Calculated properties

crystal  space group  case  theory  energy relative to the R-3m order with 25% unlike pairs [meV/atom]
PtSSe  No. 160  50% unlike-species pairs, R3m ordering  r2SCAN+D3(BJ)  -1.274